DFT results

Na6IrO6 in R-3 by r2SCAN meta-GGA -> Pugh's ductility index (B/G) 1.41, compressional wave velocity 4.71 km/s, v_t 2.84 km/s, average sound velocity 3.14 km/s, Debye temperature (Θ_D) 401 K, amorphous limit of the lattice thermal conductivity 1.1 W/m-K